Crystal	Space group	Case	Functional	Remark	Result
cubic yttria	-	complex formed by a Ge-on-Y substitution and a Ge-on-Y substitution, charge -1, spin 1/2, on the Y site with 6 O at a mean 2.28 Å and the Y site with 6 O at a mean 2.28 Å, about C1 symmetry, nucleus: O with 1 Ge at 1.78 Å and 2 Y at 2.22 to 2.50 Å, 1.78 Å from the atom with the most spin	HSE06 hybrid DFT	this charge is never the stable one	isotropic hyperfine interaction with the oxygen-17 nucleus -49.1 MHz; ¹⁷O dipolar hyperfine coupling T (A∥ = a_iso + 2T) -18.0 MHz; ¹⁷O NQCC -5.20 MHz; η_Q 0.38; spin density integrated over the atom's Voronoi cell 0.102 electrons; s-projected spin magnetization within the atom's PAW sphere 0.006 electrons
atom of ruthenium in place of titanium at the coherent boundary between the (001) face of C54 TiSi2 and the O-terminated (0001) face of α-quartz SiO2	-	most stable site, one solute atom per 0.59 nm², matched at 1:1 surface cells, rotated by 0.1°, SiO2 strained by -2.9% and -3.4%, with a the shortest axis and c the longest	r2SCAN meta-GGA	an idealized interface, with no sites tried inside the SiO2	closest Ru-Si separation at the solute atom 2.38 Å; closest Ru-O separation at the solute atom 2.58 Å; closest Ru-Ti separation at the solute atom 3.05 Å; net Bader charge of the Ru solute -0.76 e; V_Vor(Ru solute) 13.6 Å3
H2O* → OH* + H* on Ir(111) at a MeCp precoverage of 1.9 nm⁻²	-	1.61 nm² cell	optB88-vdW//rev-vdW-DF2	the same calculation in rev-vdW-DF2 missed its lab check on clean surfaces' barriers; any barrier to entering the layer is left out	transition-state energy referenced to the vapor-phase reactant 0.28 eV
adsorbate-free (-111) face of monoclinic-phase HfO2	-	band of the Mo-O stretch of O bonded to Mo (one mode per cell) at the reacting site after the step MoF6 → MoF5* + F*, 1.3 nm² cell	DFT (PBEsol)	not checked against measurements; other bonds also changed, which the equation doesn't show; the product may have lower forms	per-cell infrared absorption intensity for light polarized normal to the surface 6.7 km/mol
ditungsten nitride (W2N)	I41/amd, No. 141	Cr at an interstitial site	RPBE on r2SCAN geometries	not checked against measurements; the host's order may not be its lowest	dissolution energy of Cr, referenced to bulk Cr 5.00 eV
amorphous La2O3	-	reaction La-O + NH3 → La-NH2 + H-O of one molecule with one La-O bond, at one 3.6 Å bond picked for a low transition state and for a low product, with the attacked La bonded to 6 O, and the leaving O to 4 La at angles of 75°, 89°, 133° and 148° to the bond	PBE0-D3(BJ) on r2SCAN+rVV10 geometries	a learned potential made the glass	calculated Γ-point band gap of the cell before the molecule is introduced 5.39 eV
HCN adsorbed on Si-terminated Mo3Si(110) precovered with 11.8 N per nm²	-	1.35 nm² cell	RPBE//rev-vdW-DF2	the same calculation in rev-vdW-DF2 missed its lab check on clean surfaces; the surface itself rearranges; the layer rearranges into a higher form than its reference, and a lower one may exist; the layer has a lower arrangement that the search missed; may include a further rebuilding of the surface	binding energy to the surface (negative if bound) -0.61 eV; E_ads − E_ads(clean surface), positive if weaker 0.06 eV
germanium (Ge)	-	complex formed by a substitutional In dopant and the vacancy, at the measured lattice, charge -2, spin 1/2, about C2h symmetry	DD-PBE0 on HSE06 geometries	probably depends on the cell's size; sensitive to the k-mesh	total spin population on the Ge atoms 0.99 electrons; total spin population on the In atoms 0.01 electrons